First-principles data

zircon-type HfO4Si, Al on the Si site (Al_Si), charge 0, spin 1/2, about Cs symmetry, nucleus: O with 1 Si at 1.63 Å and 2 Hf at 2.12 to 2.27 Å, 2.8 Å from the atom with the most spin, mean of 2 alike; DD-PBE0 on HSE06 geometries (remark: a lower, rearranged state exists); ¹⁷O A_iso -2.70 MHz; ¹⁷O anisotropic HFCC A_aniso (A∥ = A_iso + 2A_aniso) -3.05 MHz; oxygen-17 quadrupole coupling constant (QCC) -2.67 MHz; spin-up minus spin-down electron count in the atom's Voronoi cell 0.015 electrons
Zr (P6_3/mmc), slip by 1/3[1-100] on the (0001) plane, 2% biaxial tensile strain in the plane; RPBE on r2SCAN geometries (remark: not checked against measurements); unstable stacking energy, atoms relaxed only perpendicular to the fault plane 308 mJ/m²; γ-surface energy at the full slip vector, atoms relaxed only perpendicular to the slip plane 245 mJ/m²
nitrogen loss from adsorbed HCN (HCN* → CH* + N*) on the Si/Ti-terminated C54-TiSi2(131) slab with bulk axes a < b < c; rev-vdW-DF2 (remark: this method missed its lab check; the surface itself rearranges); barrier height from the adsorbed reactant to the transition state 0.65 eV
the reaction Sc(MeCp)2* → Sc(cyclo[C(CH2)CHCHCHCH])(MeCp)* + H* on Sc/Si-terminated ScSi(010) (axes c < a < b); harmonic transition-state theory on rev-vdW-DF2 (remark: this method missed its lab check on barriers; the barrier may be too low, as DFT didn't follow the whole path); decadic logarithm of the forward rate coefficient in s⁻¹ at 200 °C 1.5; decadic logarithm of the forward rate coefficient in s⁻¹ at 300 °C 3.5; decadic logarithm of the forward rate coefficient in s⁻¹ at 400 °C 4.9; log10 of the site-normalized backward rate constant in s⁻¹ at unit coverages, 300 °C 3.5
a-In–Ga–Zn–O with cation ratio In:Ga:Zn = 3:1:2, O atom (bonded to 3 In and 1 Zn; 3.75 Å from the defect) at interstitial H (charge +1; as a hydroxyl; nearest metals In at 2.6 Å, In at 2.6 Å, In at 2.7 Å, In at 3.1 Å and In at 3.3 Å); LAK on r2SCAN geometries (remark: such values missed their lab check; a learned potential made the glass); ¹⁷O quadrupole coupling constant (C_Q) -1.42 MHz
β-N4Si3, S on the N site (S_N), site: N, Wyckoff 2c (3-fold axis), charge state: +1; HSE06 hybrid DFT (remark: its small supercell probably lowers the symmetry); interatomic separation r(S-Si) for the 3 Si atoms closest to S 2.09 Å; harmonic sulfur–silicon stretch constant for the 3 closest silicon atoms 12.4 eV/Å²
single Ag adatom on one-layer MoS2; rev-vdW-DF2 (remark: the same calculation in r2SCAN+rVV10 missed its lab check on metal adatoms); E_ads (vs. isolated atom, negative = bound) -0.711 eV
neutral As atom interacting with a neutral Tc atom in vacuum, pair energy minus the sum of the isolated-atom energies, lowest state found; scalar-relativistic PBE0 (remark: not checked against measurements); E_int at R = 0.7 Å 653.1 eV; E_int at R = 0.8 Å 398.5 eV; E_int at R = 0.9 Å 251.9 eV; E_int at R = 1 Å 160.8 eV; E_int at R = 1.1 Å 102.6 eV; E_int at R = 1.2 Å 64.89 eV
bare Mo(110) surface, reaction MoCl5 → MoCl4* + Cl* at a full inhibitor layer of acetylacetone (enol) (bound by Hacac → C5H7O2* + ½ H2; 3.3 per nm²), less one molecule per cell,, cell footprint 1.54 nm², gas pressure set to 10 Pa; transition-state theory on optB88-vdW//r2SCAN+rVV10 (remark: not checked against measurements; an unconfirmed saddle; with estimated vibrations); Arrhenius activation energy of the surface reaction starting from the adsorbed state at 400 °C 0.53 eV; log k (base 10, k in s⁻¹) for the surface reaction from the adsorbed state at 400 °C 9.2; decadic logarithm of the reverse reaction rate constant, k in s⁻¹, at 400 °C 12.7; log10 of the forward rate per site in s⁻¹ at 400 °C, ignoring the reverse reaction 4.1
rock-salt-structured MgO with Mg-site Be substitution (1 in 16 f.u.), (111) film coherently strained to NbN, space group Cm; r2SCAN+rVV10 (remark: not checked against measurements); effective co-ordination number of beryllium 3; largest deviation of Be from its ideal lattice site 0.85 Å; largest deviation of O from its ideal lattice site 0.20 Å
aqueous conversion of [Hg(C2H5NO2)(OH)]⁺ (distorted T-shaped, singlet, ligand bound by 1 amine N and 1 carboxyl O, protonated at carboxyl O) to [Hg(C2H5NO2)(OH)(H2O)]⁺ (T-shaped, singlet, ligand bound by 1 carboxyl O, protonated at amine N), balanced by liquid water; ligand, in any protonation state: glycinate; ωB97M-V/SMD//B3LYP-D4 with no outer waters (remark: not checked against measurements); change in standard Gibbs free energy at 25 °C 10.7 kJ/mol
gaseous YCl; PBE0-D3(BJ); ΔE_ST (E_T − E_S) 37.0 kJ/mol